First-principles data

| Crystal | Case | Method | Remark | Energy of the saddle point relative to the starting site, without zero-point energy [eV] |
|---|---|---|---|---|
| outward Cl diffusion at the Si-terminated (101̄1) facet of hexagonal MoSi₂ | 1.4 Cl/nm², subsurface (≤ 2.15 Å deep) → surface, most stable site of each | rev-vdW-DF2 | not checked against measurements; metastable, as a structure with a displaced host atom lies over 1 eV lower; a lower route may have been missed; the saddle leads to a state with a displaced host atom; not the effective barrier, as the route passes a lower minimum that would trap the atom | 0.20 |
| outward C diffusion at the C49-TiSi₂(021) surface with Si termination | axes a < c < b, 1.2 C atoms/nm², from its most stable site 2.37 to 4.73 Å deep to that up to 2.37 Å deep | r2SCAN+rVV10 on rescaled rev-vdW-DF2 geometries | not checked against measurements; the real surface would probably be partly covered by its own adatoms; a lower route may have been missed; not the effective barrier, as the route passes a lower minimum that would trap the atom | 1.93 |
| P diffusion toward the bulk at the Al-terminated Al₃Ti(110) surface | 1.4 P/nm², most stable site at depth ≤ 2.15 Å → most stable site at 2.15–5 Å depth | rev-vdW-DF2 | not checked against measurements; a host atom moved far off its site; metastable, as a structure with a displaced host atom lies over 1 eV lower; the saddle leads to a state with a displaced host atom; not the effective barrier, as the route passes a lower minimum that would trap the atom | 0.61 |